{"compound": "CuMnO2", "space_group": "C2/m", "method": "r2SCAN+U", "transport spin polarization for the optimal current direction [%]": 0.0, "maximum altermagnetic spin splitting [eV]": 0.00, "avg. altermagnetic splitting ΔE_avg [eV]": 0.000}
{"compound": "LiMnS2", "space_group": "I41/amd", "method": "r2SCAN+rVV10", "transport spin polarization for the optimal current direction [%]": 0.0, "maximum altermagnetic spin splitting [eV]": 0.00, "avg. altermagnetic splitting ΔE_avg [eV]": 0.000}
{"compound": "CoSb2O6", "space_group": "P42/mnm", "method": "r2SCAN+U", "transport spin polarization for the optimal current direction [%]": 0.0, "maximum altermagnetic spin splitting [eV]": 0.00, "avg. altermagnetic splitting ΔE_avg [eV]": 0.000, "energy of the lowest non-altermagnetic order relative to the lowest altermagnetic order [meV per magnetic atom]": -5.3}
{"compound": "Sr2RuTcO6", "space_group": "P21/c", "method": "DFT-r2SCAN", "transport spin polarization for the optimal current direction [%]": 0.0, "maximum altermagnetic spin splitting [eV]": 0.00, "avg. altermagnetic splitting ΔE_avg [eV]": 0.000, "energy of the lowest non-altermagnetic order relative to the lowest altermagnetic order [meV per magnetic atom]": -21.1}